| Formula | Symmetry | Method | Shear modulus [GPa] | Young's modulus [GPa] |
|---|---|---|---|---|
| Y3Ni2CuSi5Se | Pmmn | r2SCAN | 59 | 149 |